formula & symmetry & case & theory & remark & ⁹¹Zr Fermi contact term A$_{iso}$ [MHz] \\
\hline
monoclinic zirconium(IV) oxide & P2$_{1}$/c & ($\mathrm{La_{Zr}}$ + $\mathrm{Y_{Zr}}$) complex, charge -1, spin 1/2, about C1 symmetry, nucleus: Zr with 7 O at 2.02 to 2.37 Å, 2.08 Å from the atom with the most spin & PBEsol on HSE06 geometries & this charge is never the stable one; the isotropic part is numerically unsure by about 3 MHz; the isotropic part lacks core polarization & 10.1 \\